Calculated properties

180° domain wall on the (010) plane of Pca2_1 Hf0.375Zr0.625O2, tetragonal order parameter reversed, polar layers in phase, local symmetry Pbca, one randomly generated arrangement with 168 sites by r²SCAN+rVV10 → mean Zr bond length inside a domain 2.159 Å, mean Hf bond length inside a domain 2.145 Å, average bond length of Zr at the domain wall 2.157 Å, average bond length of Hf at the domain wall 2.144 Å
180° domain wall on the (100) plane of Pca2_1 ZrO2, with the tetragonal pattern kept and the polar layers in register by r²SCAN+rVV10 → mean Zr bond length inside a domain 2.160 Å, average bond length of Zr at the domain wall 2.157 Å, d_mean(Zr) at the domain-wall-motion transition state 2.167 Å
90° (011) domain wall with head-to-tail polarization in ferroelectric Pca2_1 Hf0.75Zr0.25O2, a twin that exchanges b and c, by the operation (-a,c,b), cations ordered with one Zr in each 12-atom cell by r²SCAN+rVV10 → mean Zr bond length inside a domain 2.158 Å, mean Hf bond length inside a domain 2.143 Å, average bond length of Hf at the domain wall 2.164 Å, average bond length of Zr at the domain wall 2.156 Å, d_mean(Zr) at the domain-wall-motion transition state 2.204 Å, d_mean(Hf) at the domain-wall-motion transition state 2.165 Å
brookite TiO2 with 6 Zr for Ti in 8 formula units, one quasi-random cell, stress-free, space group Pc by r²SCAN+rVV10 (remark: not checked against measurements; the brookite cell is probably only metastable; the brookite cell's phonons weren't tested) → average Zr bond length 2.089 Å, ECoN(Zr) 5.9, average Ti bond length 1.963 Å, ECoN(Ti) 5.7
180° domain wall on the (010) plane of Pca2_1 Hf0.5Zr0.5O2, with the tetragonal pattern kept and the polar layers shifted by half a cell, cations ordered in planes that alternate along b by r²SCAN+rVV10 → mean Zr bond length inside a domain 2.160 Å, mean Hf bond length inside a domain 2.144 Å, average bond length of Zr at the domain wall 2.169 Å, average bond length of Hf at the domain wall 2.226 Å, d_mean(Hf) at the domain-wall-motion transition state 2.155 Å, d_mean(Zr) at the domain-wall-motion transition state 2.198 Å
180° domain wall on the (010) plane of Pca2_1 Zr0.929Si0.071O2, tetragonal order parameter reversed, polar layers in phase, local symmetry Pbca, one randomly generated arrangement with 168 sites by r²SCAN+rVV10 → mean Zr bond length inside a domain 2.165 Å, mean Si bond length inside a domain 1.761 Å, average bond length of Zr at the domain wall 2.161 Å
180° domain wall on the (010) plane of Pca2_1 Hf0.250Zr0.750O2, continuous tetragonal order, polar layers lined up across the wall, single disorder realization, 216 sites by r²SCAN+rVV10 → mean Zr bond length inside a domain 2.159 Å, mean Hf bond length inside a domain 2.146 Å, average bond length of Zr at the domain wall 2.177 Å, average bond length of Hf at the domain wall 2.162 Å
180° domain wall on the (010) plane of Pca2_1 Zr0.911Si0.089O2, tetragonal order parameter reversed, polar layers in phase, local symmetry Pbca, one randomly generated arrangement with 168 sites by r²SCAN+rVV10 → mean Zr bond length inside a domain 2.213 Å, mean Si bond length inside a domain 1.733 Å, average bond length of Zr at the domain wall 2.234 Å
baddeleyite-type TiO2 with 4 Zr for Ti in 8 formula units, one special quasirandom structure, stress-free, space group P1 by r²SCAN+rVV10 (remark: not checked against measurements; functionals give different forms of the baddeleyite-type cell; the baddeleyite-type cell's phonons weren't tested) → average Zr bond length 2.118 Å, ECoN(Zr) 6.3, average Ti bond length 1.937 Å, ECoN(Ti) 5.2